DFT results

grain boundary diffusion of P along the Σ5 (310)[001] symmetric tilt grain boundary in fcc Rh
functional: RPBE
remark: the same calculation in r2SCAN missed its lab check
energy of the substitutional P above the most stable state of P there: 0.41 eV
energy of the pair of substitutional P and a vacancy on Rh sites above the most stable state of P there: 1.19 eV
energy of the P interstitial or interstitialcy above the most stable state of P there: 0.00 eV